TiAl in C2/m / r2SCAN meta-GGA / B0 116 GPa / G 72 GPa / elastic modulus 178 GPa; vs experiment: TiAl (P4/mmm): Young's modulus 175.6 GPa; TiAl (γ, P4/mmm): bulk modulus 111 GPa, shear modulus 70.1 GPa